Simulation summary

Crystal, Space group, Case, Method, Remark, Result
MnIr2Ni6, P-1, "(001) surface, 10.8 Å film", r2SCAN meta-GGA, not the ground state, mean distance to the nearest neighbour 2.432 Å; distance between the film's outermost nuclei 9.968 Å; shortest distance between two atoms 2.371 Å
Fe₅Al₄Si, No. 123, "(101) face, 5.5 Å film", DFT (PBEsol), -, mean distance to the nearest neighbour 2.417 Å; distance between the film's outermost nuclei 5.315 Å; shortest distance between two atoms 2.339 Å
ordered Zr₀.₅Ti₀.₅VN₂, No. 166, -, SevenNet-0 (machine-learned potential), -, bulk modulus 247 GPa
TaWMo₃S₁₀, No. 8, "sheet, 2 layers", HSE12s, -, computed band gap 0.0 eV
Nb₂Co₂GaSb, No. 122, -, HSE06 hybrid DFT, -, lattice constant a 5.777 Å; lattice constant c 11.53 Å; density 8.547 g/cm³; mean distance to the nearest neighbour 2.467 Å; mean distance from Sb to its 4 nearest neighbours 2.502 Å
Mo₃Co₃Al₂, No. 155, -, r2SCAN meta-GGA, -, density of states within about 0.4 eV of the Fermi level 0.849 states/eV per atom
K₃NbO₂S₂, No. 42, "(110) face, 6.9 Å film", HISS, doubtful: it includes the strain energy of another functional's geometry, surface energy 0.3 J/m2
Hf₆O, No. 148, "vanadium atom occupying a Hf lattice site, 1 in 24", r2SCAN meta-GGA, -, lattice constant a 5.522 Å; lattice constant c 15.21 Å; mean distance from the doped site to its nearest neighbour 2.136 Å; change in volume per atom -1.456 %
Hf₃Ga₃AlTl₅, No. 22, -, BEEF-vdW, -, density of states within about 0.4 eV of the Fermi level 0.390 states/eV per atom; energy of mixing from HfGaAl2 and HfGaTl2 in the I4/mmm structure 25.48 meV/atom
Ba₂CdP₂, No. 36, "(100) face, 4.4 Å film", r2SCAN meta-GGA, -, ionization energy 2.5 eV
Sb4SeTe5, -, "neutral Te vacancy (site 2 of 3) in a sheet, 20-atom cell, from the pure elements", r2SCAN+rVV10, doubtful: it includes the strain energy of another functional's geometry, defect formation energy 1.4 eV
ordered K₀.₅Na₀.₅CaBr₃, No. 146, -, HSE06 hybrid DFT, -, computed band gap 5.8 eV
indium(III) antimonide, No. 156, "Au atom occupying an In lattice site (AuIn), 1 in 18", r2SCAN meta-GGA, -, lattice constant a 4.593 Å; lattice constant c 7.619 Å; mean distance from the doped site to its 4 nearest neighbours 2.685 Å; change in volume per atom -1.216 %
Ir5CuAl4, P4/mmm, -, SevenNet-0 (machine-learned potential), -, shear modulus (Hill average) 38.47 GPa; Young's modulus (Hill average) 109.9 GPa; elastic constant C11 264.1 GPa; elastic constant C12 247.6 GPa; elastic constant C13 239.9 GPa; elastic constant C33 331.4 GPa
Hg6SeTe5, P2, "neutral Te vacancy (site 1 of 3), 24-atom cell", r2SCAN0, -, computed widest gap near the Fermi level 2.291 eV; computed gap between filled and empty levels 2.291 eV
La₂YLuO₆, No. 14, -, HISS, -, computed widest gap near the Fermi level 7.205 eV; computed gap between filled and empty levels 7.205 eV
open-framework Si (Si24), Cmcm, "Zn substituting for Si (site 1 of 3), 1 in 60", TM, "doubtful: the moment doesn't fit the electron count, so bands are partly filled on this k-mesh", net spin moment of the cell 1 μB; largest spin moment on one atom 0.163 μB
Ba₂CuGa₃Ge₄, No. 115, -, BEEF-vdW, doubtful: it includes the strain energy of another functional's geometry, energy of formation -0.3 eV/atom
ordered Mg₀.₅Hg₀.₅SnTe₂, No. 10, "neutral Sn-site vacancy (VSn) (site 2 of 2), 32-atom cell, from the pure elements", DFT (PBEsol), -, defect formation energy 0.5 eV
potassium dititanate, No. 12, -, HSE06 hybrid DFT, -, lattice constant a 11.36 Å; lattice constant b 3.775 Å; lattice constant c 6.661 Å; density 2.993 g/cm³; mean distance to the nearest neighbour 2.007 Å; β of the conventional cell 99.56 °
Mg₃Pt₁₂Bi, No. 123, "neutral Pt-site vacancy (VPt) (site 5 of 5), 32-atom cell", DFT (PBEsol), -, density of states within about 0.4 eV of the Fermi level 0.664 states/eV per atom
Sr₂MnNi₃Ge₄, No. 21, "Zn atom occupying a Ni lattice site (ZnNi) (5-fold site), 1 in 9", r2SCAN meta-GGA, -, substitution energy 0.3 eV
silver aluminum oxide, No. 194, "Ni atom occupying an Ag lattice site (NiAg), 1 in 8", WC, -, net spin moment of the cell 1 μB; largest spin moment on one atom 0.781 μB
ZrCo4P2, P42/mnm, "(001) surface, 8.7 Å film", HSE06 hybrid DFT, doubtful: it includes the strain energy of another functional's geometry, surface energy 2.1 J/m2